formula	system	theory	remark	result
bare Pt(111)	one impact of a neutral 6.8 eV Xe atom, incident at 30° from the normal, on a line that passes 1.38 Å from Pt at the top and 1.86 Å from Pt at the top, slab at 0 K	r²SCAN molecular dynamics	not checked against measurements; one trajectory, not a mean	residual broken-bond count in the slab 0.00
pristine tungsten (100) surface	one impact of a neutral 15 eV He atom, incident along the normal, on a line that passes 0.93 Å from W at the top and 1.44 Å from W 1.5 Å below the top, slab at 0 K	r²SCAN molecular dynamics	not checked against measurements; one trajectory, not a mean	residual broken-bond count in the slab 0.00
pristine copper (111) surface	one impact of a neutral 25 eV Ar atom, incident along the normal, aimed at a point 0.1 Å from the middle of the widest gap between the top atoms, on a line that passes 1.36 Å from Cu at the top and 1.47 Å from Cu at the top, slab at 0 K	r²SCAN molecular dynamics	not checked against measurements; one trajectory, not a mean	residual broken-bond count in the slab 0.00
two-dimensional MoS2 monolayer	one impact of a neutral 25 eV Ar atom, incident along the normal, aimed at a point 0.1 Å from the middle of the widest gap between the top atoms, on a line that passes 1.73 Å from S at the top and 1.87 Å from S at the top, slab at 0 K	r²SCAN molecular dynamics	not checked against measurements; one trajectory, not a mean	residual broken-bond count in the slab 0.00
initially bare Si(100), with buckled dimers (p(2×2)), after adding 13.5 F per nm²	one impact of a neutral 25 eV Ar atom, incident along the normal, on a line that passes 0.72 Å from F 1.0 Å above the top and 1.81 Å from Si 0.2 Å below the top, slab at 0 K	r²SCAN molecular dynamics	not checked against measurements; one trajectory, not a mean	number of the slab's bonds left broken (between the atoms that remain, after relaxing) 4; number of new bonds in the slab (between the atoms that remain, after relaxing) 4
fluorinated monoclinic HfO2(-111), with 18.3 F per nm²	one impact of a neutral 15 eV Ar atom, incident along the normal, aimed at a point 0.1 Å from the middle of the widest gap between the top atoms, on a line that passes 1.73 Å from F 1.0 Å above the top and 1.85 Å from F 0.3 Å above the top, slab at 0 K	r²SCAN molecular dynamics	not checked against measurements; one trajectory, not a mean	number of the slab's bonds left broken (between the atoms that remain, after relaxing) 1; number of new bonds in the slab (between the atoms that remain, after relaxing) 0.00
rearranged form of amorphous SiO2 with F	one impact of a neutral 25 eV Ar atom, incident along the normal, aimed at a point 0.1 Å from the middle of the widest gap between the top atoms, on a line that passes 1.84 Å from F 0.5 Å below the top and 1.56 Å from O 1.2 Å below the top, slab at 0 K	r²SCAN molecular dynamics	not checked against measurements; one trajectory, not a mean; a learned potential made the glass	number of the slab's bonds left broken (between the atoms that remain, after relaxing) 2; number of new bonds in the slab (between the atoms that remain, after relaxing) 2